Simulation summary

When substitutional Ga on an Hf site near the amorphous HfO2/amorphous InGaZnO4 interface (site in the amorphous HfO2 film, 1.7 Å off interface 2, CN = 6 (O)) is calculated with HSE06 (remark: one site in one model; a metastable level; this method missed its lab check), the 0/-1 CTL referenced to the VBM of amorphous InGaZnO4 is 1.57 eV, the thermodynamic transition level (0/-1), energy below the conduction band minimum of amorphous InGaZnO4 is 1.06 eV, the 0/-1 CTL referenced to the VBM of amorphous HfO2 is 1.08 eV and the thermodynamic transition level (0/-1), energy below the conduction band minimum of amorphous HfO2 is 4.47 eV.

We ran TASK on In on Si's site near the interface of amorphous SiO2 on amorphous InGaZnO4 (5.8 Å into the amorphous SiO2 from interface 2, at a site bonded to 4 O) (remark: one site in one model; one charge is only metastable; the same calculation in HSE06 missed its lab check) and found that its 0/-1 CTL referenced to the VBM of amorphous InGaZnO4 is -0.08 eV.

We ran HSE06 on interstitial O near the interface of amorphous Al2O3 on amorphous InGaZnO4 (4.4 Å into the amorphous InGaZnO4 from interface 1, bonded to 2 O at charge +2, bonded to 2 Ga + 1 Zn at charge -2) (remark: one site in one model; a metastable level; the glass itself may hold the carrier; the defect moves or rebonds away from this site; its depth differs with its charge; this method missed its lab check) and found that its +1/0 CTL referenced to the VBM of amorphous InGaZnO4 is 0.77 eV, its thermodynamic transition level (+1/0), energy below the conduction band minimum of amorphous InGaZnO4 is 1.85 eV, its +1/0 CTL referenced to the VBM of amorphous Al2O3 is 0.36 eV and its thermodynamic transition level (+1/0), energy below the conduction band minimum of amorphous Al2O3 is 5.08 eV.